Within r2SCAN+rVV10, the reaction As-As + H2O → As-OH + H-As of one molecule with one As-As bond in non-crystalline As<sub>2</sub>Se<sub>3</sub> (at one 2.48 Å bond picked as typical, with the attacked As bonded to 2 Se and 1 As, and the leaving As to 2 Se and 1 As at angles of 87° and 88° to the bond, with the molecule beside it, before it reacts) (remark: a learned potential made the glass) is found to have a net charge on the attacked As by Bader partitioning of 0.36 e, a partial charge (Bader) on the leaving As of 0.33 e, a net Bader charge on the reacting molecule's O of -1.24 e and a net Bader charge on the transferring H of 0.60 e.